Crystal, Space group, System, Theory, Remark, Result
β-gallium oxide, C2/m, "substitutional Re impurity at the Ga site, on the Ga site with 6 O neighbours at a mean 2.00 Å, net spin 0 μB at charge +4 and 1 μB at charge +3, in a metastable form at charge +4", HISS, -, configuration coordinate displacement ΔQ for the +4/+3 transition 3.24 amu^½ Å; maximum atomic displacement between charge states +4 and +3 0.25 Å
cubic diamond (carbon), -, "Au at a substitutional site, net spin 2 μB at charge +1 and 3 μB at charge 0", HISS, the spin is unsure; such values missed their lab check, "reorganisation energy λ for q = +1, starting at the q = 0 equilibrium geometry 0.19 eV; dimensionless Huang–Rhys coupling constant S for the defect relaxing in charge state +1 from its charge 0 geometry 5.5; ħΩ (charge +1, +1/0 configuration coordinate) 35 meV; reorganisation energy λ for q = 0, starting at the q = +1 equilibrium geometry 0.18 eV; dimensionless Huang–Rhys coupling constant S for the defect relaxing in charge state 0 from its charge +1 geometry 5.4; ħΩ (charge 0, +1/0 configuration coordinate) 33 meV"
H₃PO₄ attack on a Si(OH)F₂-OSiH₃ cluster representing SiO₂ with Si–O bond rupture in aqueous medium, -, "2 further explicit waters, etchant at 1 mol/L, associative path", r2SCAN-D4/SMD//B3LYP-D4, this method missed its lab check, activation free energy at 25 °C (largest rise from the reactants or any earlier minimum) 41.9 kJ mol⁻¹; common logarithm of the transition-state theory (TST) rate per bond per second in 1 molar etchant at 25 °C 5.4
clean Al(111) surface, -, "C atom (in CH3; bonded to 3 H, and to Al of the surface) of the adsorbed product of the step Pt(MeCp)Me3 → Pt(MeCp)Me2* + Me*, coverage 0.91 per nm²", PBEsol ΔSCF on r2SCAN+rVV10 geometries, not checked against measurements; the product may have lower forms, "core-level C 1s binding-energy shift (relative to C bonded to 3 H and C in gaseous Pt(MeCp)Me3, after adding the adsorbate-free surface's work function) -3.49 eV"
β-Si₃N₄(0001) with 6.0 NH₂/nm² and 6.0 NH/nm², -, "band of the symmetric N-H stretch of weakly hydrogen-bonded NH2 bonded to Si (one mode per cell) at the reacting site after the step N-H* + Si(nPr)(OMe)3 → N-Si(nPr)(OMe)2* + MeOH, 1.5 nm² cell", rev-vdW-DF2, not checked against measurements; the product may have lower forms, infrared band strength per cell for out-of-plane polarisation 4.4 km/mol
InAl₃P₄, P4̄3m, "substitutional Si impurity at the In site, an ordered alloy", r2SCAN with HSE06 band edges + a hydrogenic model with r2SCAN's band mass, the host's gap may be too narrow; this method missed its lab check, (0/+) CTL above the VBM 2.32 eV; donor ionization energy (0/+) 0.08 eV
"bare CoSi2(111), ending in a Si-Co-Si trilayer", -, "O atom (in O3Ru; bonded to Ru, and to Si of the surface; O-Ru 2.10 Å, O-surface Si 1.58 Å) of reacted RuO4 (split into O3Ru (on Co and Si) and O (on Co and Si)), coverage 0.91 per nm²", PBEsol ΔSCF on r2SCAN+rVV10 geometries, not checked against measurements; other products may be lower, O 1s binding energy shift relative to O bonded to Ru in gas-phase RuO₄ (work function of the adsorbate-free surface added) -5.06 eV
amorphous In-Ga-Zn oxide (In:Ga:Zn = 2:1:2), -, "O atom (bonded to 3 In and 1 Zn; 3.12 Å from the defect) at two interstitial H from a split H2 (charge 0; as one H on metal and a hydroxyl; the metals nearest to either H are In at 1.9 Å, Zn at 2.4 Å, Zn at 2.4 Å, Zn at 2.5 Å and Zn at 2.5 Å)", r2SCAN, not checked against measurements; a learned potential made the glass; with the core hole its sign may differ, "initial-state contribution to the O 1s binding energy shift from the average over O atoms in the defect-free film 0.17 eV; O 1s binding energy shift in the initial-state approximation, relative to the same atom without the defect 0.05 eV"